gaseous Mg(thd)2, name: bis(2,2,6,6-tetramethyl-3,5-heptanedionato)magnesium / PBE0-D3(BJ)//ωB97X-D3(BJ) (remark: not checked against measurements) / vertical ionization potential 8.02 eV / first adiabatic ionization energy 7.63 eV / adiabatic electron affinity EA_ad 0.27 eV / vertical detachment energy of the anion 0.56 eV
gaseous CoMe(CO)4, name: tetracarbonyl(methyl)cobalt / ωB97M-V//ωB97X-D3(BJ) (remark: not checked against measurements; the double hybrid and the other functionals disagree) / vertical ionization potential 8.25 eV / first adiabatic ionization energy 7.34 eV / EA_ad (rearranged anion structure) 0.96 eV
gaseous GeF4, name: germanium tetrafluoride / CCSD(T)//ωB97X-D3(BJ) / vertical ionization potential 16.19 eV
gaseous Al(tBu), name: (tert-butyl)aluminium / ωB97M-V//ωB97X-D3(BJ) / vertical ionization potential 7.19 eV / first adiabatic ionization energy 6.91 eV
gaseous TeMeCl, name: chloro(methyl)tellurium / B2GP-PLYP-D3(BJ)//ωB97X-D3(BJ) (remark: not checked against measurements) / vertical ionization potential 8.32 eV / first adiabatic ionization energy 8.28 eV / E(neutral) − E(anion) with both at the neutral equilibrium geometry 0.33 eV / adiabatic electron affinity EA_ad 1.47 eV / vertical detachment energy of the anion 2.46 eV
gaseous GaH3(NMe3), name: trihydrido(trimethylamine)gallium / CCSD(T)//ωB97X-D3(BJ) (remark: not checked against measurements) / vertical ionization potential 9.83 eV / first adiabatic ionization energy 8.75 eV
gaseous WCl4, name: tungsten tetrachloride / PBE0-D3(BJ)//ωB97X-D3(BJ) (remark: not checked against measurements) / vertical ionization potential 8.37 eV / first adiabatic ionization energy 8.09 eV / E(neutral) − E(anion) with both at the neutral equilibrium geometry 1.56 eV / adiabatic electron affinity EA_ad 2.12 eV / vertical detachment energy of the anion 2.80 eV
gaseous AsOI, name: iodooxoarsenic / r2SCAN-D4//ωB97X-D3(BJ) (remark: not checked against measurements) / vertical ionization potential 9.83 eV / first adiabatic ionization energy 9.56 eV / adiabatic electron affinity EA_ad 2.03 eV
gaseous CuBr, name: copper monobromide / PBE0-D3(BJ)//ωB97X-D3(BJ) (remark: includes a large, rough spin-orbit shift) / vertical ionization potential 9.46 eV
gaseous Mo(CO), name: carbonylmolybdenum / B2GP-PLYP-D3(BJ)//ωB97X-D3(BJ) / vertical ionization potential 6.63 eV
gaseous GeFI2, name: fluorodiiodogermyl radical / ωB97M-V//ωB97X-D3(BJ) (remark: not checked against measurements) / vertical ionization potential 8.90 eV / first adiabatic ionization energy 8.11 eV / adiabatic electron affinity EA_ad 3.82 eV
gaseous NMe, name: methylnitrogen / B2GP-PLYP-D3(BJ)//ωB97X-D3(BJ) (remark: not checked against measurements) / vertical ionization potential 11.10 eV / AIE (cation rearranges) 7.61 eV
gaseous Ta(NtBu)Br2, name: dibromo(tert-butylimido)tantalum / PBE0-D3(BJ)//ωB97X-D3(BJ) (remark: not checked against measurements) / vertical ionization potential 7.95 eV / first adiabatic ionization energy 7.49 eV / E(neutral) − E(anion) with both at the neutral equilibrium geometry 1.31 eV
gaseous AsHMe, name: hydrido(methyl)arsenic / PBE0-D3(BJ)//ωB97X-D3(BJ) (remark: not checked against measurements) / vertical ionization potential 8.64 eV / E(neutral) − E(anion) with both at the neutral equilibrium geometry 0.77 eV / adiabatic electron affinity EA_ad 0.83 eV / vertical detachment energy of the anion 0.83 eV
gaseous PdOCl, name: chlorooxopalladium / r2SCAN-D4//ωB97X-D3(BJ) (remark: not checked against measurements) / vertical ionization potential 10.63 eV / first adiabatic ionization energy 10.67 eV / E(neutral) − E(anion) with both at the neutral equilibrium geometry 3.09 eV / adiabatic electron affinity EA_ad 3.15 eV / vertical detachment energy of the anion 3.22 eV
gaseous ZnF(OH), name: fluoro(hydroxo)zinc / PBE0-D3(BJ)//ωB97X-D3(BJ) (remark: not checked against measurements) / vertical ionization potential 11.48 eV / first adiabatic ionization energy 11.28 eV / E(neutral) − E(anion) with both at the neutral equilibrium geometry 0.19 eV / adiabatic electron affinity EA_ad 0.56 eV / vertical detachment energy of the anion 1.94 eV